Calculated properties

hybrid DFT (HSE06) run on monoclinic CuCrP₂Te₆ (space group C2) finished: calculated least direct gap = 0.95 eV